Calculated properties

Crystal & Case & Method & Remark & Result \\
\hline
polar orthorhombic HfO$_2$ (space group 29) with a cation-site Ti fraction of 6.25% & (111) film at -1% biaxial strain, one quasi-random Hf30Ti2O64 cell, lowest unconstrained path found for polarization reversal in 32 formula units & PBEsol & not checked against measurements & energy barrier for polarization reversal 35.4 meV per formula unit \\
polar orthorhombic ZrO$_2$ (space group 29) with a cation-site Ti fraction of 6.25% & (111) film at 0% biaxial strain, one quasi-random Zr30Ti2O64 cell, uniform polarization reversal through the tetragonal structure & PBEsol & not checked against measurements & energy barrier for polarization reversal 37.4 meV per formula unit; relative energy of the reversed state (initial state = 0, dopants not redistributed) 2.4 meV per formula unit; spontaneous polarisation along c, taken as half the switched charge 53.9 μC/cm2 \\
w-Zn$_{0.67}$Mg$_{0.33}$O:Be with Be at 8.33% of cation sites & stress-free, one quasi-random Zn28Mg16Be4O48 cell, lowest unconstrained path found for polarization reversal in 48 formula units & r2SCAN+rVV10 & not checked against measurements & energy barrier for polarization reversal 51.7 meV per formula unit \\
Pca2₁ ZrO$_2$ with 3.12% Mg on cation sites, compensated by vacancies on 1.56% of O sites & (111) film at 0% biaxial strain, one quasi-random Zr31MgO63 cell, uniform polarization reversal with the polar and spacer layers swapping roles & r2SCAN+rVV10 & not checked against measurements & energy barrier for polarization reversal 42.7 meV per formula unit; relative energy of the reversed state (initial state = 0, dopants not redistributed) 19.3 meV per formula unit; spontaneous polarisation along c, taken as half the switched charge 50.0 μC/cm2; out-of-plane spontaneous polarization 29.2 μC/cm2 \\
polar orthorhombic (Pca21) ZrO2 with Ba on 3.12% of the cation sites and compensating vacancies on 1.56% of the O sites & (001) film at -3% biaxial strain, one quasi-random Zr31BaO63 cell, uniform polarization reversal with oxygen crossing the cation planes, through Pbcm & PBEsol & not checked against measurements & energy barrier for polarization reversal 94.5 meV per formula unit; relative energy of the reversed state (initial state = 0, dopants not redistributed) -0.1 meV per formula unit; spontaneous polarisation along c, taken as half the switched charge 60.6 μC/cm2 \\
HfO$_2$, polar orthorhombic phase (Pca21) & (001) film at -1% biaxial strain, uniform polarization reversal with oxygen crossing the cation planes, through Pbcm & r2SCAN & not checked against measurements & energy barrier for polarization reversal 180.6 meV per formula unit; spontaneous polarisation along c, taken as half the switched charge 68.4 μC/cm2 \\
Pca2₁ HfO$_2$ with 3.12% Mn on cation sites, compensated by vacancies on 1.56% of O sites & stress-free, one quasi-random Hf31MnO63 cell, lowest unconstrained path found for polarization reversal in 32 formula units & LDA & not checked against measurements & energy barrier for polarization reversal 53.6 meV per formula unit \\
polar orthorhombic (Pca21) Hf0.5Zr0.5O2 with Gd on 12.5% of the cation sites, Ti on 6.25% of the cation sites and compensating vacancies on 3.12% of the O sites & stress-free, one quasi-random Hf13Zr13Gd4Ti2O62 cell, lowest unconstrained path found for polarization reversal in 32 formula units & HSE06 on r2SCAN+rVV10 geometries & not checked against measurements; the polar phase is strongly distorted & energy barrier for polarization reversal 59.7 meV per formula unit \\
w-GaN:Sc with Sc at 16.7% of cation sites & (0001) film at +1% biaxial strain, one quasi-random Ga40Sc8N48 cell, uniform polarization reversal through the layered hexagonal structure & PBEsol & not checked against measurements & energy barrier for polarization reversal 373.2 meV per formula unit; relative energy of the reversed state (initial state = 0, dopants not redistributed) 0.1 meV per formula unit \\
polar o-Hf$_{0.5}$Zr$_{0.5}$O$_2$ co-doped on the cation sublattice with In (6.25%) and Ta (6.25%) & stress-free, one quasi-random Hf14Zr14In2Ta2O64 cell, lowest unconstrained path found for polarization reversal in 32 formula units & PBEsol & not checked against measurements & energy barrier for polarization reversal 49.6 meV per formula unit \\
polar orthorhombic (Pca21) Hf0.5Zr0.5O2 with Cd on 6.25% of the cation sites and compensating vacancies on 3.12% of the O sites & stress-free, one quasi-random Hf15Zr15Cd2O62 cell, uniform polarization reversal with the polar and spacer layers swapping roles & r2SCAN & not checked against measurements & energy barrier for polarization reversal 59.4 meV per formula unit; relative energy of the reversed state (initial state = 0, dopants not redistributed) 38.9 meV per formula unit; spontaneous polarisation along c, taken as half the switched charge 46.6 μC/cm2 \\
polar orthorhombic (Pca21) Hf0.5Zr0.5O2 with Ge on 6.25% of the cation sites & (111) film at -2% biaxial strain, one quasi-random Hf15Zr15Ge2O64 cell, uniform polarization reversal with the polar and spacer layers swapping roles & r2SCAN+rVV10 & not checked against measurements & energy barrier for polarization reversal 19.2 meV per formula unit; relative energy of the reversed state (initial state = 0, dopants not redistributed) -0.3 meV per formula unit; spontaneous polarisation along c, taken as half the switched charge 47.8 μC/cm2; out-of-plane spontaneous polarization 28.6 μC/cm2 \\
polar orthorhombic Hf$_{0.5}$Zr$_{0.5}$O$_2$ (space group 29) with a cation-site Ce fraction of 6.25% & (111) film at -2% biaxial strain, one quasi-random Hf15Zr15Ce2O64 cell, uniform polarization reversal with oxygen crossing the cation planes, through Pbcm & HSE06 on r2SCAN+rVV10 geometries & not checked against measurements & energy barrier for polarization reversal 160.1 meV per formula unit \\
Pca2₁ ZrO$_2$ with 6.25% Al on cation sites, compensated by vacancies on 1.56% of O sites & (111) film at -1% biaxial strain, one quasi-random Zr30Al2O63 cell, uniform polarization reversal with oxygen crossing the cation planes, through Pbcm & LDA & not checked against measurements; the polar phase is strongly distorted & energy barrier for polarization reversal 117.0 meV per formula unit; relative energy of the reversed state (initial state = 0, dopants not redistributed) 12.1 meV per formula unit; spontaneous polarisation along c, taken as half the switched charge 73.2 μC/cm2 \\
Hf$_{0.5}$Zr$_{0.5}$O$_2$, polar orthorhombic phase (Pca21) & (001) film at 0% biaxial strain, one quasi-random Hf16Zr16O64 cell, lowest unconstrained path found for polarization reversal in 32 formula units & HSE06 on r2SCAN+rVV10 geometries & not checked against measurements & energy barrier for polarization reversal 38.9 meV per formula unit \\
polar orthorhombic Hf$_{0.5}$Zr$_{0.5}$O$_2$ (space group 29) with a cation-site Ti fraction of 6.25% & (111) film at -1% biaxial strain, one quasi-random Hf15Zr15Ti2O64 cell, uniform polarization reversal through the tetragonal structure & r2SCAN+rVV10 & not checked against measurements & energy barrier for polarization reversal 57.0 meV per formula unit; relative energy of the reversed state (initial state = 0, dopants not redistributed) 1.1 meV per formula unit; spontaneous polarisation along c, taken as half the switched charge 56.1 μC/cm2; out-of-plane spontaneous polarization 33.1 μC/cm2 \\
w-AlN:Sc with Sc at 25% of cation sites & (0001) film at -2% biaxial strain, one quasi-random Al36Sc12N48 cell, lowest unconstrained path found for polarization reversal in 48 formula units & LDA & not checked against measurements & energy barrier for polarization reversal 87.2 meV per formula unit \\
polar orthorhombic (Pca21) ZrO2 with Be on 3.12% of the cation sites and compensating vacancies on 1.56% of the O sites & stress-free, one quasi-random Zr31BeO63 cell, uniform polarization reversal with the polar and spacer layers swapping roles & HSE06 on r2SCAN+rVV10 geometries & not checked against measurements & energy barrier for polarization reversal 25.1 meV per formula unit \\
polar orthorhombic (Pca21) Hf0.5Zr0.5O2 with Sc on 6.25% of the cation sites and compensating vacancies on 1.56% of the O sites & (001) film at +1% biaxial strain, one quasi-random Hf15Zr15Sc2O63 cell, uniform polarization reversal with the polar and spacer layers swapping roles & r2SCAN+rVV10 & not checked against measurements & energy barrier for polarization reversal 36.7 meV per formula unit; relative energy of the reversed state (initial state = 0, dopants not redistributed) 9.4 meV per formula unit; spontaneous polarisation along c, taken as half the switched charge 46.6 μC/cm2 \\
polar orthorhombic ZrO$_2$ (space group 29) with a cation-site Si fraction of 3.12% & stress-free, one quasi-random Zr31SiO64 cell, uniform polarization reversal with the polar and spacer layers swapping roles & LDA & not checked against measurements & energy barrier for polarization reversal 22.9 meV per formula unit; relative energy of the reversed state (initial state = 0, dopants not redistributed) 0.1 meV per formula unit; spontaneous polarisation along c, taken as half the switched charge 51.3 μC/cm2 \\
polar orthorhombic (Pca21) HfO2 with Mo on 12.5% of the cation sites and compensating vacancies on 6.25% of the cation sites & stress-free, one quasi-random Hf26Mo4O64 cell, uniform polarization reversal through the tetragonal structure & r2SCAN & not checked against measurements; the tetragonal structure is distorted & energy barrier for polarization reversal 79.2 meV per formula unit; relative energy of the reversed state (initial state = 0, dopants not redistributed) 43.2 meV per formula unit; spontaneous polarisation along c, taken as half the switched charge 37.2 μC/cm2 \\
w-AlN:Y with Y at 8.33% of cation sites, located in every other (0001) cation plane & stress-free, Al44Y4N48 cell, lowest unconstrained path found for polarization reversal in 48 formula units & LDA & not checked against measurements & energy barrier for polarization reversal 83.7 meV per formula unit \\
w-AlN:Y with Y at 4.17% of cation sites & stress-free, one quasi-random Al46Y2N48 cell, lowest unconstrained path found for polarization reversal in 48 formula units & HSE06 on r2SCAN+rVV10 geometries & not checked against measurements & energy barrier for polarization reversal 80.4 meV per formula unit \\
w-AlN:Nd with Nd at 8.33% of cation sites & stress-free, one quasi-random Al44Nd4N48 cell, uniform polarization reversal through the layered hexagonal structure & PBEsol & not checked against measurements & energy barrier for polarization reversal 214.8 meV per formula unit; relative energy of the reversed state (initial state = 0, dopants not redistributed) 0.9 meV per formula unit; spontaneous polarisation along c, taken as half the switched charge 126.1 μC/cm2 \\
w-ZnO:Ca with Ca at 33.3% of cation sites & stress-free, one quasi-random Zn32Ca16O48 cell, uniform polarization reversal through the layered hexagonal structure & r2SCAN+rVV10 & not checked against measurements & energy barrier for polarization reversal 51.5 meV per formula unit; relative energy of the reversed state (initial state = 0, dopants not redistributed) -1.2 meV per formula unit; spontaneous polarisation along c, taken as half the switched charge 63.9 μC/cm2 \\
w-AlN:Sc with Sc at 27.1% of cation sites & (0001) film at +1% biaxial strain, one quasi-random Al35Sc13N48 cell, lowest unconstrained path found for polarization reversal in 48 formula units & PBEsol & not checked against measurements & energy barrier for polarization reversal 62.0 meV per formula unit \\
polar orthorhombic (Pca21) Hf0.5Zr0.5O2 with Al on 12.5% of the cation sites, Ti on 6.25% of the cation sites and compensating vacancies on 3.12% of the O sites & stress-free, one quasi-random Hf13Zr13Al4Ti2O62 cell, lowest unconstrained path found for polarization reversal in 32 formula units & r2SCAN & not checked against measurements; a more distorted form of the stress-free polar phase is lower & energy barrier for polarization reversal 11.5 meV per formula unit \\
Pca2₁ HfO$_2$ with 6.25% Al on cation sites, compensated by vacancies on 1.56% of O sites & (111) film at -2% biaxial strain, one quasi-random Hf30Al2O63 cell, uniform polarization reversal with the polar and spacer layers swapping roles & PBEsol & not checked against measurements; the polar phase is strongly distorted; the saddle didn't fully converge & energy barrier for polarization reversal 25.9 meV per formula unit \\
polar orthorhombic (Pca21) Hf0.5Zr0.5O2 with Al on 6.25% of the cation sites and compensating vacancies on 1.56% of the O sites & (001) film at +2% biaxial strain, one quasi-random Hf15Zr15Al2O63 cell, uniform polarization reversal with oxygen crossing the cation planes, through Pbcm & r2SCAN+rVV10 & not checked against measurements & energy barrier for polarization reversal 168.4 meV per formula unit; relative energy of the reversed state (initial state = 0, dopants not redistributed) 9.5 meV per formula unit; spontaneous polarisation along c, taken as half the switched charge 76.1 μC/cm2 \\
wurtzite ZnO with 4.17% Li and 4.17% In on the cation sublattice & stress-free, one quasi-random Zn44Li2In2O48 cell, lowest unconstrained path found for polarization reversal in 48 formula units & r2SCAN+rVV10 & not checked against measurements & energy barrier for polarization reversal 61.5 meV per formula unit \\
ZrO$_2$, polar orthorhombic phase (Pca21) & (001) film at 0% biaxial strain, uniform polarization reversal through the tetragonal structure & r2SCAN & not checked against measurements & energy barrier for polarization reversal 42.4 meV per formula unit; spontaneous polarisation along c, taken as half the switched charge 51.7 μC/cm2 \\
polar orthorhombic (Pca21) Hf0.5Zr0.5O2 with Ba on 3.12% of the cation sites and compensating vacancies on 1.56% of the O sites & stress-free, one quasi-random Zr16Hf15BaO63 cell, uniform polarization reversal through the tetragonal structure & r2SCAN & not checked against measurements & energy barrier for polarization reversal 64.1 meV per formula unit; relative energy of the reversed state (initial state = 0, dopants not redistributed) 48.5 meV per formula unit; spontaneous polarisation along c, taken as half the switched charge 45.8 μC/cm2 \\